w-AlN, lead-on-aluminum substitution (Pb<sub>Al</sub>), charge -1 / GGA-PBEsol / on-site force constant of Pb along the softest direction 14.8 eV/Å² / on-site IFC of Pb (intermediate axis) 14.9 eV/Å² / maximum principal value of the onsite force-constant tensor Φ<sub>ii</sub> of the lead atom 14.9 eV/Å²
rock-salt MgO, lead-on-magnesium substitution (Pb<sub>Mg</sub>), neutral / HSE / on-site IFC of Pb (isotropic) 16.2 eV/Å²